Calculated properties

Crystal	Symmetry	Theory	Result
MgSc2CAs	P4/mmm, No. 123	DFT-PBEsol	resistivity–mean free path product in the basal plane 19.32 10⁻¹⁶ Ω m²; product of resistivity and electron mean free path along the c direction 16.32 10⁻¹⁶ Ω m²; ν (Hill average) 0.202; speed of sound (longitudinal, polycrystalline) 7.081 km/s; vt (polycrystal) 4.325 km/s; Debye temperature ΘD from the average sound velocity 558.5 K
Pd3Si2	P-3m1, No. 164	DFT-PBEsol	resistivity–mean free path product in the basal plane 7.919 10⁻¹⁶ Ω m²; product of resistivity and electron mean free path along the c direction 8.508 10⁻¹⁶ Ω m²; ν (Hill average) 0.408; speed of sound (longitudinal, polycrystalline) 5.053 km/s; vt (polycrystal) 1.995 km/s; Debye temperature ΘD from the average sound velocity 274.3 K
TiZrGe	I4/mmm, No. 139	DFT-PBEsol	resistivity–mean free path product in the basal plane 11.81 10⁻¹⁶ Ω m²; product of resistivity and electron mean free path along the c direction 20.76 10⁻¹⁶ Ω m²; ν (Hill average) 0.314
ZrZnAg	I4mm, No. 107	DFT-PBEsol	resistivity–mean free path product in the basal plane 6.666 10⁻¹⁶ Ω m²; product of resistivity and electron mean free path along the c direction 11.22 10⁻¹⁶ Ω m²
BaPt2Zn2	I4/mmm	DFT-PBEsol	resistivity–mean free path product in the basal plane 16.20 10⁻¹⁶ Ω m²; product of resistivity and electron mean free path along the c direction 16.53 10⁻¹⁶ Ω m²; ν (Hill average) 0.372; speed of sound (longitudinal, polycrystalline) 3.463 km/s; vt (polycrystal) 1.561 km/s; Debye temperature ΘD from the average sound velocity 192.0 K
Nb4MoAl	P4/mmm, No. 123	DFT-PBEsol	resistivity–mean free path product in the basal plane 10.63 10⁻¹⁶ Ω m²; product of resistivity and electron mean free path along the c direction 22.52 10⁻¹⁶ Ω m²; ν (Hill average) 0.342; speed of sound (longitudinal, polycrystalline) 5.814 km/s; vt (polycrystal) 2.848 km/s; Debye temperature ΘD from the average sound velocity 372.1 K
Mg2LiNi	P4/mmm, No. 123	DFT-PBEsol	resistivity–mean free path product in the basal plane 9.259 10⁻¹⁶ Ω m²; product of resistivity and electron mean free path along the c direction 10.59 10⁻¹⁶ Ω m²; ν (Hill average) 0.269; speed of sound (longitudinal, polycrystalline) 5.676 km/s; vt (polycrystal) 3.193 km/s; Debye temperature ΘD from the average sound velocity 423.6 K
Mg3Y2Zr	P4/mmm, No. 123	DFT-PBEsol	resistivity–mean free path product in the basal plane 22.21 10⁻¹⁶ Ω m²; product of resistivity and electron mean free path along the c direction 17.29 10⁻¹⁶ Ω m²; ν (Hill average) 0.302
YHf2N3	P-3m1, No. 164	DFT-PBEsol	resistivity–mean free path product in the basal plane 9.739 10⁻¹⁶ Ω m²; product of resistivity and electron mean free path along the c direction 10.98 10⁻¹⁶ Ω m²; ν (Hill average) 0.219; speed of sound (longitudinal, polycrystalline) 6.492 km/s; vt (polycrystal) 3.894 km/s; Debye temperature ΘD from the average sound velocity 557.1 K
CoGa2	P4/mmm, No. 123	r²SCAN+rVV10	resistivity–mean free path product in the basal plane 7.659 10⁻¹⁶ Ω m²; product of resistivity and electron mean free path along the c direction 15.87 10⁻¹⁶ Ω m²
SrCa2Al	P4mm, No. 99	DFT-r2SCAN	resistivity–mean free path product in the basal plane 20.59 10⁻¹⁶ Ω m²; product of resistivity and electron mean free path along the c direction 15.89 10⁻¹⁶ Ω m²
TiZn2Sn	P4/mmm, No. 123	DFT-r2SCAN	resistivity–mean free path product in the basal plane 15.94 10⁻¹⁶ Ω m²; product of resistivity and electron mean free path along the c direction 16.29 10⁻¹⁶ Ω m²